DFT results

| formula | method | Rh–N distance in the transition state, breaking bond [Å] | magnitude of the imaginary vibrational wavenumber at the saddle point, slab kept rigid [cm-1] | net adsorbate charge at the transition state from Bader analysis [e] | zero-point energy contribution to the forward activation barrier [eV] |
|---|---|---|---|---|---|
| the reaction Rh(CH3NC(CH3)NCH2)(CO)2* → Rh(CO)2* + CH3NC(CH3)NCH2* on Rh(111) | rev-vdW-DF2 | 3.46 | 39 | -0.56 | 0.02 |